DFT results

Task: estimate the PBE0-D3(BJ) result for gaseous PH2(OMe).
Answer: P-L bond length (L bound through H) 1.433 Å, P-L bond length (L bound through O) 1.635 Å, intrinsic atomic orbital partial charge on the central phosphorus 0.49 e and atoms-in-molecules (AIM) charge of the central P atom 1.82 e

Q: What does HSE06 on r2SCAN geometries give for an O atom (bonded to 1 In, 1 Ga and 2 Zn at 1.97 to 2.23 Å) in low-density a-InGaZnO$_4$ (ρ = 4.75 g/cm³) (defect-free, melt-quenched sample 5) (remark: such values missed their lab check; a learned potential made the glass)?
A: The ¹⁷O quadrupolar coupling constant C_Q is -2.22 MHz.

Q: What does r2SCAN give for amorphous In-Ga-Zn-O (In:Ga:Zn = 3:2:1) (remark: a learned potential made the glass)?
A: The proportion of O atoms with CN = 2 is 0 %, the proportion of O atoms with CN = 3 is 50 %, the proportion of O atoms with CN = 4 is 49 % and the proportion of O atoms with CN = 5 is 1 %.

Task: estimate the r2SCAN+rVV10 result for bare HfO$_2$(001) (monoclinic, rearranged, 11.4 O replaced per nm², 2 F added per O removed) (surface area of 1.05 nm² per cell) (remark: a rebuilt layer, which a real surface needn't reach).
Answer: vacuum-level shift ΔE$_{vac}$ from the unmodified surface, with the slab-interior potential as reference -0.47 eV

Task: estimate the r2SCAN-D4//ωB97X-D3(BJ) result for the gas-phase ion-pair formation e⁻ + Sc(OMe) → Sc⁺ + OCH3⁻ + e⁻ (remark: not checked against measurements; an electronic state is unsure).
Answer: thermochemical threshold at 0 K 9.34 eV

Task: estimate the harmonic transition-state theory on rev-vdW-DF2 result for the reaction Al(C2H5)3* + ScCp2Cl* → Al(C2H5)3Cl* + ScCp2* on Al/Sc-terminated Al3Sc(111) (remark: this method missed its lab check on barriers).
Answer: log10 of the site-normalized forward rate constant in s⁻¹ at unit coverages, 200 °C 4.6, log10 of the site-normalized forward rate constant in s⁻¹ at unit coverages, 300 °C 6.1, log10 of the site-normalized forward rate constant in s⁻¹ at unit coverages, 400 °C 7.1 and log10 of the backward rate constant in site⁻¹ s⁻¹ at 300 °C and unit coverages 9.7

Task: estimate the LDA result for P21/c ZrO$_2$ with 6.25% of the cations replaced by Pb, charge-balanced by O vacancies at 3.12% site concentration (no applied stress, one SQS realization with cell contents Zr$_{30}$Pb$_2$O$_{62}$).
Answer: mean static k value at fixed strain 21.2, lowest principal static dielectric constant at constant strain 17.9, middle eigenvalue of the static dielectric tensor at fixed strain 21.5 and highest principal static k value at fixed strain 24.3

Q: What does r2SCAN give for oxygen vacancy near the a-HfO$_2$/a-InGaZn$_4$O$_7$ interface (a-InGaZn$_4$O$_7$ side of interface 1, d = 0.6 Å) (remark: one site in one model; one charge is only metastable; the glass itself may hold the carrier; the same calculation in HSE06 missed its lab check)?
A: The (+1/0) charge transition level above the a-InGaZn$_4$O$_7$ VBM is 1.64 eV.

Q: What does r2SCAN with a full core hole give for an O atom (neighbours Ga at 1.90 Å (which has 4 O), Ga at 2.00 Å (4 O), Ga at 2.12 Å (4 O), Ga at 2.14 Å (5 O); 2.28 Å from the defect) at an O vacancy (charge 0; the missing O was bonded to 3 Ga; nearest metals Ga at 1.5 Å, Ga at 1.7 Å, Ga at 2.0 Å, Ga at 2.8 Å and Ga at 3.1 Å) in amorphous Ga$_2$O$_3$ (broadening = 1 eV, energy calibrated to expt. ZnO peak) (remark: such values missed their lab check; a learned potential made the glass)?
A: The photon energy at which the O K-edge absorption cross section first reaches 0.25 Mb is 532.57 eV, the centroid energy of the O K-edge absorption spectrum between 528 and 548 eV is 538.45 eV, the energy position of peak 1 of 2 in the O K-edge X-ray absorption near-edge structure is 534.3 eV and the O K-edge XAS peak position (peak 2 of 2) is 536.9 eV.

Task: estimate the HSE06-D3(BJ)//r2SCAN+rVV10 result for the reaction Ga(hfac)* + 2 F* → GaF2(hfac)(g) at the added Ga atom (originally bonded to 6 F) on GaF$_3$(01$\bar{1}$2) with one added GaF$_3$ unit (surface area of 2.01 nm² per cell) (remark: not checked against measurements).
Answer: energy required for desorption of the etch product 2.16 eV

Q: What does LC-ωPBE give for an N dangling bond (backed by two Si) near the interface of nitrided SiO2 on Si0.75Ge0.25(110) strained to Si (0.3 Å into the amorphous SiO2 from interface 2, total charge 0, reaction: N• + H2 → N-H + H) (remark: one path at one site in one model; the released atom ends up bonded, not free; not checked against measurements)?
A: The reverse barrier is 1.70 eV.

Q: What does RPBE ΔSCF on r2SCAN+rVV10 geometries give for an F atom (bonded to B, and to Ru of the surface) of intact adsorbed BF3 on Ru(0001)-(2×2) with 0.25 ML of O in hcp sites (areal coverage of 0.99 per square nanometer) (remark: its lab check passed, but had no case like this)?
A: The F 1s BE (vs. E$_F$, one-point calibration to experiment) is 684.83 eV.

Task: estimate the a collision-limit estimate on ωB97M(2)//PBE0-D3(BJ) result for the gas-phase reaction [AlCl2(OiPr)]2 → 2 AlCl2(OiPr) (remark: not checked against measurements).
Answer: upper bound on log10(k∞/s⁻¹) at 200 °C -12.7, upper bound on log10(k∞/s⁻¹) at 300 °C -6.9 and upper bound on log10(k∞/s⁻¹) at 400 °C -2.7

Task: estimate the scalar-relativistic r2SCAN result for an isolated pair of neutral He and Nb atoms (lowest electronic state found).
Answer: splitting between the two lowest-energy electron configurations found (R = 1.5 Å) 0.93 eV, splitting between the two lowest-energy electron configurations found (R = 1.6 Å) 0.99 eV, splitting between the two lowest-energy electron configurations found (R = 1.8 Å) 0.81 eV, splitting between the two lowest-energy electron configurations found (R = 2 Å) 0.55 eV and splitting between the two lowest-energy electron configurations found (R = 2.2 Å) 0.36 eV

Task: estimate the ωB97M-V//ωB97X-D3(BJ) result for the gas-phase dissociation GeBrI2 → GeI2 + Br (remark: not checked against measurements).
Answer: energy required to break the bond at T = 0 K 1.57 eV

Q: What does r2SCAN+rVV10 give for a cell of 16 MgO formula units in the NaCl structure with 6 Be substituting for Mg (SG P1, 1 SQS cell, unstressed, pc axes a ≤ b ≤ c) (remark: not checked against measurements; the rock-salt cell is probably only metastable; the rock-salt cell is far from its ideal form; includes local shifts around the defects)?
A: The average polar shift of Mg in the a direction is 0.046 Å, the average b-axis polar displacement of magnesium atoms is 0.069 Å, the polar displacement parallel to c averaged over magnesium sites is 0.012 Å and the P$_{ionic}$ from formal oxidation states is 36.1 μC/cm².

Task: estimate the transition-state theory on ωB97M(2)//PBE0-D3(BJ) result for the gas-phase reaction Be(OMe)2 → BeH(OMe) + HCHO (remark: not checked against measurements).
Answer: base-10 logarithm of the high-pressure limiting rate constant (in s⁻¹) at 200 °C -12.3, base-10 logarithm of the high-pressure limiting rate constant (in s⁻¹) at 300 °C -7.9 and base-10 logarithm of the high-pressure limiting rate constant (in s⁻¹) at 400 °C -4.8

Q: What does HSE06-D3(BJ)//r2SCAN+rVV10 with a ωB97M-V cluster correction give for the etch step (*O)3SiF + MeOH(g) → (*O)2SiF(OCH3) + *OH (MeOH breaking the Si-O back bond) on α-cristobalite SiO$_2$(101) at a single-silanol coverage of 4.9 groups/nm² (simulation cell of 1.63 nm²) (remark: r2SCAN+rVV10 missed its lab check on barriers; a higher saddle may lie on the way)?
A: The E(TS) − E(adsorbed reactants) is 1.66 eV, the relative TS energy (separated reactants = 0) is 0.94 eV and the reverse barrier is 0.46 eV.

Task: estimate the r2SCAN+rVV10 result for monoclinic (P21/c) Hf0.5Zr0.5O2 with Sc on 6.25% of the cation sites and compensating vacancies on 1.56% of the O sites (clamped to the polar phase's (111) plane at +1% biaxial strain, in its own lowest orientation, one quasi-random Hf15Zr15Sc2O63 cell) (remark: not checked against measurements).
Answer: mean static k value at fixed strain 19.4, strain-clamped static relative permittivity normal to the film, long axis at about 55° and twofold axis at about 55° to the normal, which lies in the obtuse angle 20.3, mean optical dielectric constant 4.86, lowest principal static dielectric constant at constant strain 17.3, middle eigenvalue of the static dielectric tensor at fixed strain 20.0 and highest principal static k value at fixed strain 21.0

Task: estimate the r2SCAN+rVV10 result for Be-doped wurtzite ZnO with Be on 16.7% of cation sites (no applied stress, one SQS realization with cell contents Zn$_{40}$Be$_8$O$_{48}$).
Answer: average Born effective charge of Zn perpendicular to the c axis 2.05 e, average Born effective charge of Zn along the c axis 2.11 e, average Born effective charge of Be perpendicular to the c axis 1.95 e, average Born effective charge of Be along the c axis 1.97 e, average Born effective charge of O perpendicular to the c axis -2.03 e and average Born effective charge of O along the c axis -2.09 e

Q: What does LAK on r2SCAN geometries give for an O atom (bonded to 2 In and 1 Ga; 3.82 Å from the defect) at an O vacancy holding one H (charge +1; as H on metal; the missing O was bonded to 4 In; nearest metals In at 2.0 Å, In at 2.4 Å, In at 2.5 Å, In at 2.6 Å and In at 3.2 Å) in amorphous InGaO_x (In/Ga = 3/1) (remark: such values missed their lab check; a learned potential made the glass)?
A: The ¹⁷O quadrupolar coupling constant C_Q is 2.87 MHz.

Q: What does r2SCAN+rVV10 give for the reaction C=C + H2O → C(OH)-CH of one molecule with one C=C bond in amorphous C$_{96}$H$_{54}$ (a-C:H, [H] = 36 at.%) (at the bond giving the lowest saddle point located) (remark: barely checked against measurements; the glass is a bond-switching model; probably about 0.2 eV too low, to judge by coupled cluster on molecules)?
A: The activation energy relative to the molecule's lowest-energy state next to the bond is 1.80 eV.

Q: What does ωB97X-D3(BJ) give for gaseous Mg(allyl)2 (name: bis(allyl)magnesium)?
A: The shortest Mg–C bond length (central atom to ligand) is 2.172 Å, the longest Mg(center)–C(ligand) distance is 2.369 Å and the allyl-Mg-allyl angle is 160 degrees.

Q: What does r2SCAN+rVV10 give for ZB Al$_{0.75}$Sc$_{0.25}$N containing 8.33% yttrium (cation basis) (no applied stress, one SQS realization with cell contents Al$_{32}$Sc$_{12}$Y$_4$N$_{48}$) (remark: not checked against measurements)?
A: The ΔE vs. wurtzite (B4) is 119.4 meV per formula unit.